isolated neutral Zn–Ge diatomic system, unrestricted formalism, lowest electronic state obtained
functional: scalar-relativistic r2SCAN
⟨S²⟩ at 0.25 Å: 0.00
⟨S²⟩ at 0.3 Å: 0.00
⟨S²⟩ at 0.35 Å: 2.00
⟨S²⟩ at 0.4 Å: 2.00
⟨S²⟩ at 0.45 Å: 2.00
⟨S²⟩ at 0.5 Å: 0.00

isolated neutral He–Ne diatomic system, unrestricted formalism, lowest electronic state obtained
functional: scalar-relativistic r2SCAN
⟨S²⟩ at 2 Å: 0.00
⟨S²⟩ at 2.2 Å: 0.00
⟨S²⟩ at 2.4 Å: 0.00

isolated neutral Te–I diatomic system, unrestricted formalism, lowest electronic state obtained
functional: scalar-relativistic r2SCAN
⟨S²⟩ at 2.4 Å: 0.76

isolated neutral Ge–Ge diatomic system, unrestricted formalism, lowest electronic state obtained
functional: scalar-relativistic r2SCAN
⟨S²⟩ at 0.25 Å: 2.00
⟨S²⟩ at 0.3 Å: 0.00
⟨S²⟩ at 0.35 Å: 0.00
⟨S²⟩ at 0.4 Å: 0.00
⟨S²⟩ at 0.45 Å: 6.00
⟨S²⟩ at 0.5 Å: 2.01

isolated neutral Fe–Br diatomic system, unrestricted formalism, lowest electronic state obtained
functional: scalar-relativistic r2SCAN
⟨S²⟩ at 0.6 Å: 0.76
⟨S²⟩ at 0.7 Å: 0.76
⟨S²⟩ at 0.8 Å: 0.76
⟨S²⟩ at 0.9 Å: 0.76
⟨S²⟩ at 1 Å: 3.75
⟨S²⟩ at 1.1 Å: 3.75

isolated neutral Al–Zr diatomic system, unrestricted formalism, lowest electronic state obtained
functional: scalar-relativistic r2SCAN
⟨S²⟩ at 0.2 Å: 3.75
⟨S²⟩ at 0.25 Å: 0.75
⟨S²⟩ at 0.3 Å: 0.75
⟨S²⟩ at 0.35 Å: 0.75
⟨S²⟩ at 0.4 Å: 0.75
⟨S²⟩ at 0.45 Å: 0.75

isolated neutral C–Cr diatomic system, unrestricted formalism, lowest electronic state obtained
functional: scalar-relativistic r2SCAN
⟨S²⟩ at 0.35 Å: 0.00
⟨S²⟩ at 0.4 Å: 0.00
⟨S²⟩ at 0.45 Å: 0.00
⟨S²⟩ at 0.5 Å: 2.00
⟨S²⟩ at 0.6 Å: 2.00
⟨S²⟩ at 0.7 Å: 6.00

an isolated pair of neutral Sc and Fe atoms, lowest electronic state found, spin-unrestricted
functional: scalar-relativistic r2SCAN
⟨S²⟩ at 0.5 Å: 1.12
⟨S²⟩ at 0.6 Å: 0.75
⟨S²⟩ at 0.7 Å: 0.75
⟨S²⟩ at 0.8 Å: 0.75
⟨S²⟩ at 0.9 Å: 0.75
⟨S²⟩ at 1 Å: 0.75

isolated neutral Si–Hf diatomic system, unrestricted formalism, lowest electronic state obtained
functional: scalar-relativistic r2SCAN
⟨S²⟩ at 0.6 Å: 2.02
⟨S²⟩ at 0.7 Å: 2.01
⟨S²⟩ at 0.8 Å: 2.02
⟨S²⟩ at 0.9 Å: 2.03
⟨S²⟩ at 1 Å: 2.03
⟨S²⟩ at 1.1 Å: 2.01

isolated neutral As–Re diatomic system, unrestricted formalism, lowest electronic state obtained
functional: scalar-relativistic r2SCAN
⟨S²⟩ at 0.35 Å: 0.00
⟨S²⟩ at 0.4 Å: 2.00
⟨S²⟩ at 0.45 Å: 2.02
⟨S²⟩ at 0.5 Å: 0.00
⟨S²⟩ at 0.6 Å: 0.00
⟨S²⟩ at 0.7 Å: 0.00

an isolated pair of neutral Cr and Cs atoms, lowest electronic state found, spin-unrestricted
functional: scalar-relativistic r2SCAN
⟨S²⟩ at 0.7 Å: 0.75
⟨S²⟩ at 0.8 Å: 0.76
⟨S²⟩ at 0.9 Å: 0.76
⟨S²⟩ at 1 Å: 0.76
⟨S²⟩ at 1.1 Å: 0.76
⟨S²⟩ at 1.2 Å: 3.76

isolated neutral Ni–Bi diatomic system, unrestricted formalism, lowest electronic state obtained
functional: scalar-relativistic r2SCAN
⟨S²⟩ at 0.35 Å: 4.76
⟨S²⟩ at 0.4 Å: 3.77
⟨S²⟩ at 0.45 Å: 0.78
⟨S²⟩ at 0.5 Å: 0.76
⟨S²⟩ at 0.6 Å: 0.76
⟨S²⟩ at 0.7 Å: 0.76

isolated neutral H–Ba diatomic system, unrestricted formalism, lowest electronic state obtained
functional: scalar-relativistic r2SCAN
⟨S²⟩ at 0.6 Å: 0.76
⟨S²⟩ at 0.7 Å: 0.76
⟨S²⟩ at 0.8 Å: 0.76
⟨S²⟩ at 0.9 Å: 0.76
⟨S²⟩ at 1 Å: 0.75
⟨S²⟩ at 1.1 Å: 0.75

isolated neutral Sc–Ta diatomic system, unrestricted formalism, lowest electronic state obtained
functional: scalar-relativistic r2SCAN
⟨S²⟩ at 1.3 Å: 1.01
⟨S²⟩ at 1.4 Å: 1.01
⟨S²⟩ at 1.5 Å: 1.01
⟨S²⟩ at 1.6 Å: 1.01
⟨S²⟩ at 1.8 Å: 2.04
⟨S²⟩ at 2 Å: 2.06

isolated neutral Zn–Bi diatomic system, unrestricted formalism, lowest electronic state obtained
functional: scalar-relativistic r2SCAN
⟨S²⟩ at 1.4 Å: 0.76
⟨S²⟩ at 1.5 Å: 0.76
⟨S²⟩ at 1.6 Å: 0.76
⟨S²⟩ at 1.8 Å: 0.76
⟨S²⟩ at 2 Å: 0.76
⟨S²⟩ at 2.2 Å: 0.76

isolated neutral O–Cu diatomic system, unrestricted formalism, lowest electronic state obtained
functional: scalar-relativistic r2SCAN
⟨S²⟩ at 0.125 Å: 0.75
⟨S²⟩ at 0.15 Å: 0.75
⟨S²⟩ at 0.2 Å: 0.75
⟨S²⟩ at 0.25 Å: 0.75
⟨S²⟩ at 0.3 Å: 0.76
⟨S²⟩ at 0.35 Å: 0.75